Calculated properties

| Compound | Case | Functional | Remark | √(C33^D/ρ) [km/s] |
|---|---|---|---|---|
| wurtzite GaN with Be on 4.17% of the cation sites and Si on 4.17% of the cation sites | stress-free, one quasi-random Ga44Be2Si2N48 cell | DFT-LDA | not checked against measurements | 8.29 |
| wurtzite ZnS with 25% Ca on the cation sublattice | relaxed lattice parameters and positions (zero stress), one Zn₃₆Ca₁₂S₄₈ SQS, no configurational averaging | r2SCAN meta-GGA | not checked against measurements | 4.86 |